| Formula | Symmetry | Case | experiment | Method | Remark | net magnetic moment μ [μB per atom] |
|---|---|---|---|---|---|---|
| MnSiN2 | Pna2_1 | -1% equibiaxial strain in (010) | - | LAK | - | 0.0 |
| W5Co | Cmmm | at 2.5 GPa | - | PBEsol | - | 0.3 |
| NbCrN2 | P3m1 | - | - | PBEsol | - | 0.3 |
| TiCrN2 | P3m1 | +0.75% strain applied along the [0001] axis | - | vdW-DF-cx | - | 0.6 |
| alpha-BiFeO3 | - | +1.5% biaxial (0001) strain at constant perpendicular cell length | BiFeO3 (perovskite): saturation moment per atom = 0.01 μB (in a saturating field, 5 K, weak ferromagnetism of canted antiferromagnet, epitaxial film, SQUID magnetometry) | PBEsol | - | 0.0 |
| MgZn4CuO6 | P3m1 | on the lattice of MgZn4CdO6 | - | RPBE | - | 0.0 |
| FeCoGeSi | P2_1 | - | - | PBE | - | 0.3 |
| NaKNiF4 | I4mm | +2.4% biaxial (001) strain at constant perpendicular cell length | - | PBEsol | - | 0.3 |
| Mn3ZnO4 | R-3m | - | - | PW91 | - | 1.8 |
| NaMnO2 | P-1 | +0.5% strain applied along the [001] axis | - | r2SCAN | - | 0.0 |
| Fe2Se3O9 | P6_3/m | under uniaxial strain of +3% in the [0001] direction, other dimensions fixed | - | mBJ | not the ground state | 0.7 |
| LiFeRhO4 | Imma | - | - | PBE+U | - | 0.6 |
| CuSn3O4 | Pmm2 | at 4.5 GPa | - | PBE+D3(BJ) | - | 0.0 |
| RuPdGe | P4/nmm | +3% biaxial strain in the (001) plane | - | AM05 | - | 0.0 |
| Nb2TiVO8 | C2/m | - | - | r2SCAN+rVV10 | - | 0.2 |
| λ-MnO2 | - | - | - | LDA | - | 1.0 |
| RuNbO4 | Cmmm | at 10 GPa | - | BLYP | - | 0.0 |
| Mn2AsPS6 | - | nanosheet | - | HSE06 | - | 0.8 |
| B2 NiMn | - | - | - | PBEsol | - | 2.1 |
| RuCoNi2Al4 | R-3m | +1.6% equibiaxial strain in (0001) | - | r2SCAN | - | 0.2 |
| BiCrTiO5 | C2/m | - | - | PBE+U | - | 0.0 |
| HfVSe2Te2 | - | nanosheet, uniaxial strain ε_xx = -1%, x ∥ shortest lattice vector | - | PBEsol | - | 0.2 |
| Co2FeMg | P4/mmm | - | - | PBE | - | 1.2 |
| CoFe | Fd-3m | - | CoFe (Pm-3m): saturation moment per atom = 2.5 μB (0 K) | RPBE | doubtful | 2.1 |